Simulation summary

[r2SCAN+rVV10 with HSE06 band edges] barium arsenide (BaAs2) in Pc, tellurium incorporated on the arsenic sublattice, site 2a at 0.9 0.35 0.71, in the growth that favours it most: formation energy with Fermi level at valence band top (charge +1) = 1.30 eV, formation energy with Fermi level at valence band top (charge 0) = 1.88 eV, formation energy with Fermi level at valence band top (charge -1) = 2.49 eV, formation energy with Fermi level at valence band top (charge -2) = 3.58 eV, formation energy with Fermi level at valence band top (charge -3) = 4.73 eV